DFT results

- Ge1 I6 Mn2 (space group P-31m): HSE06 (remark: not the ground state) calculated largest energy gap near the Fermi level 3.232 eV, calculated ε(lowest unoccupied) − ε(highest occupied) 3.232 eV, largest local magnetic moment (spin contribution) 4.693 μ_B
- In6 S1 Se5 (space group P3m1), cadmium incorporated on the indium sublattice (site 2 of 6), 1 in 18: r2SCAN+D3(BJ)-ATM calculated largest energy gap near the Fermi level 0.571 eV, calculated ε(lowest unoccupied) − ε(highest occupied) 0.000 eV
- CaPb4S5 (space group Immm), neutral Ca-on-Pb antisite (site 2 of 2), 30-atom cell: HSE06 calculated largest energy gap near the Fermi level 1.693 eV, calculated ε(lowest unoccupied) − ε(highest occupied) 1.693 eV
- As1 In7 P6 (space group Imm2), sulfur incorporated on the phosphorus sublattice (site 3 of 3), 1 in 12: HSE06 calculated largest energy gap near the Fermi level 0.782 eV, calculated ε(lowest unoccupied) − ε(highest occupied) 0.000 eV